## ordered Cd0.25Hg0.25Zn0.5Te (R3m)
DFT-PBEsol results
calculated widest gap near the Fermi level: 0.219 eV
calculated gap between filled and empty levels: 0.219 eV